DFT results

Po3Se2S4 (space group P1) by r2SCANh (remark: doubtful: it includes the strain energy of another functional's geometry) -> E_mix (ref. PoSe2 and PoS2, both C2/m) 5.796 meV atom⁻¹